Simulation summary

Calculations on an O atom (bonded to 3 In and 2 Ga at 1.92 to 2.54 Å) in amorphous InGaZnO₄ (a-InGaZnO₄) (quenched, defect-free, sample ID 2) with r2SCAN with semicore states (remark: such values missed their lab check; a learned potential made the glass; the sign means little, as η is near 1) yield an oxygen-17 quadrupolar coupling C_Q of 2.48 MHz.